a-Si3N4 slab terminated by NH2 (4.3 nm⁻²) and NH (4.3 nm⁻²), reaction [C8H17O3P]H* + HfCp(NMe2)3 → [C8H17O3P]Hf(C5H5)(NMe2)2* + HNMe2 (HfCp(NMe2)3 = (cyclopentadienyl)tris(dimethylamido)hafnium) at a full inhibitor layer of octylphosphonic acid (bound by OctPO3H2 + NH2* → PC8H18O3* + NH3; 4.3 per nm²), 1.16 nm² cell, gas at 10 Pa | transition-state theory on optB88-vdW//r²SCAN+rVV10 (remark: not checked against measurements; from a constrained structure, not a true saddle; its edge-sharing tetrahedra may be unusually reactive; one patch of a glass that a learned potential made; the slab has a lower form; with estimated vibrations) | activation energy for reaction out of the adsorbed state from the Arrhenius equation at 250 °C: 5.82 eV | lg(k/s⁻¹) for the reaction starting from the adsorbed state, 250 °C: -45.0 | log10 γ (γ = reaction probability per collision) at 250 °C: -56.7
OH-terminated amorphous SiO2 (4.1 OH nm⁻²), reaction O-[C3H9Si]* + Mn(iPr-amd)2 → O-Mn(iPr-amd)* + [C3H9Si]iPr-amd (Mn(iPr-amd)2 = bis(N,N'-diisopropylacetamidinato)manganese) at a full inhibitor layer of (dimethylamino)trimethylsilane (bound by SiMe3(NMe2) + H* → SiC3H9* + C2H7N; 2.8 per nm²), 1.45 nm² cell, gas at 10 Pa | transition-state theory on HSE06-D3(BJ)//r²SCAN+rVV10 (remark: not checked against measurements; a higher saddle may lie on the way; an unconfirmed saddle; one patch of a glass that a learned potential made; the slab has a lower form; with estimated vibrations) | log10 of the net rate per site in s⁻¹ at 150 °C, ignoring competing reactions: -41.1 | log10 of the net rate per site in s⁻¹ at 250 °C, ignoring competing reactions: -34.5 | log10 of the net rate per site in s⁻¹ at 350 °C, ignoring competing reactions: -30.1
clean TiN(100), reaction ZrCp(NMe2)3 → Zr(C5H5)(NMe2)2* + NMe2* (ZrCp(NMe2)3 = (cyclopentadienyl)tris(dimethylamido)zirconium) at a full inhibitor layer of aniline (bound by aniline → C6H6N* + ½ H2; 4.5 per nm²), 1.78 nm² cell, gas at 10 Pa | transition-state theory on r²SCAN+rVV10 (remark: not checked against measurements; from a constrained structure, not a true saddle; the inhibitors move aside, over an unknown barrier; with estimated vibrations) | log10 γ (γ = reaction probability per collision) at 250 °C: -52.2
amorphous HfO2 with 6.7 OH per nm², reaction O-H* + MoCl5 → O-MoCl4* + HCl at a full inhibitor layer of trimethoxy(propyl)silane (bound by Si(nPr)(OMe)3 + H* → SiC5H13O2* + CH4O; 2.5 per nm²), 1.19 nm² cell, gas at 10 Pa | transition-state theory on rev-vdW-DF2//r²SCAN+rVV10 (remark: not checked against measurements; from a constrained structure, not a true saddle; one patch of a glass that a learned potential made; the true top may be higher; with estimated vibrations) | lg(k/s⁻¹) for the reaction starting from the adsorbed state, 400 °C: -3.2
Mo (110), bare, reaction C6H5* + H2 → C6H6 + H* at a full inhibitor layer of C6H6 (bound by C6H6 → C6H5* + ½ H2; 2.6 per nm²), 1.54 nm² cell, gas at 10 Pa | transition-state theory on r²SCAN+rVV10 (remark: this method missed its lab check on layers' densities and losses; a lower path may exist) | activation energy for reaction out of the adsorbed state from the Arrhenius equation at 250 °C: 0.51 eV | lg(A/s⁻¹) for the forward reaction of the adsorbed reactant, T = 250 °C: 11.4 | lg(k/s⁻¹) for the reaction starting from the adsorbed state, 250 °C: 6.5 | log10 of the rate constant of the reverse reaction in s⁻¹ at 250 °C: -0.4 | log10 γ (γ = reaction probability per collision) at 250 °C: -11.2
Ru (0001), bare, tris(acetylacetonato)ruthenium adsorbed, 1.57 nm² cell | transition-state theory on optB88-vdW//r²SCAN+rVV10 (remark: not checked against measurements; crowded by its periodic images; the adsorbed molecule has a nearly broken bond) | Arrhenius desorption activation energy of the intact molecule at 250 °C: 3.99 eV | log10 of the molecular desorption rate constant in s⁻¹ at 150 °C: -24.7 | log10 of the molecular desorption rate constant in s⁻¹ at 250 °C: -15.5 | log10 of the molecular desorption rate constant in s⁻¹ at 350 °C: -9.4 | log10 of the molecular desorption rate constant in s⁻¹ at 450 °C: -5.0
amorphous Al2O3 with 7.2 OH per nm², reaction [C2H3O2]* + MoO2(acac)2 → acac* + [C2H3O2]MoO2(acac)* (MoO2(acac)2 = bis(acetylacetonato)dioxomolybdenum) at a full inhibitor layer of acetic acid (bound by AcOH + OH* → C2H3O2* + H2O; 5.4 per nm²), 1.11 nm² cell | rev-vdW-DF2//r²SCAN+rVV10 (remark: not checked against measurements; a higher saddle may lie on the way; crowded by its periodic images; from a constrained structure, not a true saddle; one patch of a glass that a learned potential made; the reference layer relaxed to a lower form; the slab has a lower form) | barrier height measured from the adsorbed state: 2.93 eV
bare C54 TiSi2(001) surface, reaction C2H5O* → C2H5* + O* at a full inhibitor layer of ethanol (bound by EtOH → C2H5O* + H*; 5.1 per nm²), 1.57 nm² cell | optB88-vdW//r²SCAN+rVV10 (remark: r2SCAN+rVV10 missed its lab check on layers' densities and losses; other bonds change too; the products may lie far above their lowest places; the slab has a lower form) | reaction energy ΔE, products in the adsorbed state: 0.17 eV
bare NiSi(010), in the setting Pnma, whose b is the shortest axis, reaction HfCp(NMe2)3 → C11H22HfN3* + H* (by C-H scission; HfCp(NMe2)3 = (cyclopentadienyl)tris(dimethylamido)hafnium), 1.13 nm² cell | rev-vdW-DF2//r²SCAN+rVV10 (remark: r2SCAN+rVV10 missed its lab check on barriers; crowded by its periodic images; the slab has a lower form) | barrier height measured from the adsorbed state: 1.21 eV | energy of the transition state with respect to the separated reactants: -0.63 eV
Pt (111), bare, reaction Ru(cymene)(chd) → Ru(chd)* + cymene* (Ru(cymene)(chd) = (1,3-cyclohexadiene)(p-cymene)ruthenium), 1.07 nm² cell | rev-vdW-DF2//r²SCAN+rVV10 (remark: r2SCAN+rVV10 missed its lab check on barriers; from a constrained structure, not a true saddle; its electronic state is in doubt) | energy of the transition state with respect to the separated reactants: -2.06 eV
bare Cu(111), reaction Ru(EtCp)(dmpd) → C14H19Ru* + H* (by C-H scission; Ru(EtCp)(dmpd) = (2,4-dimethylpentadienyl)(ethylcyclopentadienyl)ruthenium) at a full inhibitor layer of 3-hexyne (bound by hexyne → C6H9* + ½ H2; 2.7 per nm²), 1.48 nm² cell | r²SCAN+rVV10 (remark: an unconfirmed saddle; the inhibitors move aside, over an unknown barrier) | net Bader charge of the reacting Cu atom at the TS: 0.06 e | net Bader charge of the reacting C atom at the TS: -0.01 e | net Bader charge of the reacting H atom at the TS: -0.22 e
Si0.5Ge0.5(100)-(2×1):Cl (1 Cl per dimer atom), reaction SiH3Cl → SiH3* + Cl* (opening one of the surface's Si-Ge bonds), 1.22 nm² cell, gas at 10 Pa | transition-state theory on r²SCAN+rVV10 (remark: this method missed its lab check on sticking probabilities; a lower path may exist; one random arrangement of the alloy; with estimated vibrations) | lg(A/s⁻¹) for the forward reaction of the adsorbed reactant, T = 250 °C: 11.0 | lg(k/s⁻¹) for the reaction starting from the adsorbed state, 250 °C: -12.2